- Ru (Fm-3m), under a constant hydrostatic pressure of 4 GPa, in tension along [111], other stresses relaxed, stress and strain counted from the hydrostatic state: r²SCAN (remark: past the first instability in r2SCAN) length of the most stretched Ru–Ru bond at 20% tensile strain 3.011 angstrom, length of the most stretched Ru–Ru bond at 22.5% tensile strain 3.056 angstrom, length of the most stretched Ru–Ru bond at 25% tensile strain 3.101 angstrom